[GAM] F6 Sr1 V1 in R-3m, #166: volume = 13.3 Å³/atom
[mBEEF] CaNaAuGeS4 in C2: theoretical band gap = 2.33 eV